Calculated properties

- rhombohedral Tl$_2$CaO$_2$ (R$\bar{3}$m): r2SCAN+rVV10 (remark: without LO-TO splitting) highest phonon wavenumber at q = 0 (without LO–TO splitting) 458 cm⁻¹
- orthorhombic PuPt (Cmcm): r2SCAN meta-GGA formation energy -1.1 eV atom⁻¹
- tetragonal YRu$_2$Ge$_2$ (I4/mmm): r2SCAN meta-GGA phonon cutoff frequency 296 cm⁻¹, arithmetic mean of the phonon frequencies 179 cm⁻¹, Θ$_D$ from the first moment of the phonon DOS 344 K, largest gap in the vibrational density of states (VDOS) 0 cm⁻¹, phonon zero-point energy E$_{ZP}$ 33.4 meV atom⁻¹, specific heat at constant volume at 298 K 0.266 J g⁻¹ K⁻¹
- orthorhombic ordered Hg$_{0.5}$Zn$_{0.5}$Te (Pmn2$_1$), holes: r2SCAN with spin–orbit coupling (remark: The undoped crystal's own electrons and holes change the coefficient by 10 μV/K or more up to 10¹⁸ per cm³ at 600 K and up to 10¹⁹ at 900 K, and the second set's often at heavier doping and lower temperature too. Those values, of which some even have their sign reversed, hang on the gap, and on giving electrons and holes the same relaxation time. r2SCAN usually makes a gap too narrow. HSE06 gives these bands a gap of 0.69 eV) Seebeck coefficient at 600 K and a carrier concentration of 1e+18 cm⁻³ 265 μV/K, Seebeck coefficient at 600 K and a carrier concentration of 1e+19 cm⁻³ 330 μV/K, Seebeck coefficient at 600 K and a carrier concentration of 1e+20 cm⁻³ 166 μV/K, Seebeck coefficient at 600 K and a carrier concentration of 1e+21 cm⁻³ 46 μV/K
- hexagonal PbNbS$_2$ (P6$_3$/mmc): r2SCAN meta-GGA cell volume per atom 22 Å^3/atom
- orthorhombic RhSi (Pnma): r2SCAN meta-GGA one-dimensional rms displacement of Rh atoms at 298 K 0.063 angstrom, one-dimensional rms displacement of Si atoms at 298 K 0.066 angstrom
- cubic Sr$_2$P$_7$Br (P2$_1$3): r2SCAN meta-GGA P–P nearest-neighbor distance 2.16 angstrom, shortest Sr–Br bond length 3.14 angstrom, shortest Sr–P bond length 3.14 angstrom
- orthorhombic CHKN$_2$ (P2$_1$2$_1$2$_1$): r2SCAN+rVV10 and r2SCAN maximum e$_{33}$ over all directions 0.12 C/m2, absolute value of the hydrostatic piezoelectric charge coefficient 0.0 pC/N, maximum k_t² 0.8 %, maximum effective transverse piezoelectric coefficient e$_{31}$,f 0.20 C/m2, maximum harvesting FOM (e$_{31}$,f)²/(ε_0ε_r) 0.68 GPa
- CaAsP (C2), at 600 K: r2SCAN meta-GGA lattice thermal conductivity 1.8 W/m-K, isotopically pure κ$_{ph}$ 1.8 W/m-K, κ$_{ph}$ with boundary scattering for 100 nm grains 1.5 W/m-K, phonon thermal diffusivity 1.0 mm²/s, isochoric heat capacity per unit volume 1.77 MJ/(m³ K), anharmonic phonon line width in % of frequency (heat-capacity-weighted average) 4.1
- zinc-blende AlN: r2SCAN meta-GGA stiffness coefficient c$_{11}$ 308 GPa, stiffness coefficient c$_{12}$ 162 GPa, stiffness coefficient c$_{44}$ 197 GPa
- monoclinic BaTi(AsO$_4$)$_2$ (C2/m), electrons: HSE06 with spin–orbit coupling Seebeck coefficient at 900 K and a carrier concentration of 1e+18 cm⁻³ -699 μV/K, Seebeck coefficient at 900 K and a carrier concentration of 1e+19 cm⁻³ -501 μV/K, Seebeck coefficient at 900 K and a carrier concentration of 1e+20 cm⁻³ -303 μV/K, Seebeck coefficient at 900 K and a carrier concentration of 1e+21 cm⁻³ -118 μV/K
- monoclinic HoP$_5$ (P2$_1$/m): HSE06 hybrid DFT intrinsic conductivity per unit relaxation time (σ/τ) along the best-conducting principal axis at room temperature 4.5e-06 ×10¹⁸ per Ω m s, intrinsic conductivity per unit relaxation time (σ/τ) along the best-conducting principal axis at T = 600 K 0.0084 ×10¹⁸ per Ω m s, intrinsic conductivity per unit relaxation time (σ/τ) along the best-conducting principal axis at T = 900 K 0.14 ×10¹⁸ per Ω m s, undoped σ/τ along the second-best conducting axis at room temperature 3.1e-06 ×10¹⁸ per Ω m s, undoped σ/τ along the second-best conducting axis at 600 K 0.0054 ×10¹⁸ per Ω m s, undoped σ/τ along the second-best conducting axis at 900 K 0.083 ×10¹⁸ per Ω m s
- GeTeSe (Immm): r2SCAN+rVV10 vibrational Helmholtz free energy at 50 K 23 meV atom⁻¹, vibrational Helmholtz free energy at 100 K 16 meV atom⁻¹, vibrational Helmholtz free energy at 200 K -11 meV atom⁻¹, vibrational Helmholtz free energy at 298 K -50 meV atom⁻¹, vibrational Helmholtz free energy at 600 K -211 meV atom⁻¹, vibrational Helmholtz free energy at 1000 K -485 meV atom⁻¹
- monoclinic SrNiP$_2$O$_7$ (P2$_1$/c), absolute temperature 600 K: r2SCAN+U κ$_L$ along a in a single 100 nm grain 1.4 W/m-K, phonon thermal conductivity in the b direction inside one 100 nm grain 1.5 W/m-K, lattice contribution to the thermal conductivity along c within one grain of size 100 nm 1.3 W/m-K
- monoclinic Lu$_2$Si$_2$O$_7$ (P2$_1$/c): r2SCAN meta-GGA high-frequency dielectric constant ε$_∞$ 3.13, ionic part of the relative permittivity 5.84, refractive index 1.77, birefringence magnitude 0.052, R (below E$_g$) 0.077, electronic polarizability 13.5 Å³ per formula unit [experiment: Lu2Si2O7 (C2/m): refractive index 1.74 (Ce-doped)]
- SrCaZnSbAs (Cmc21): r2SCAN+rVV10 one-dimensional rms displacement of Sr atoms at 298 K 0.114 angstrom, one-dimensional rms displacement of Ca atoms at 298 K 0.104 angstrom, one-dimensional rms displacement of Zn atoms at 298 K 0.110 angstrom, one-dimensional rms displacement of Sb atoms at 298 K 0.093 angstrom, one-dimensional rms displacement of As atoms at 298 K 0.102 angstrom